Simulation summary

Formula & Space group & Method & Volume [A^3/atom] \\
\hline
cubic GaB$_{3}$P$_{4}$ & P$\bar{4}$3m & MACE-MPA-0 (machine-learned potential) & 13.5 \\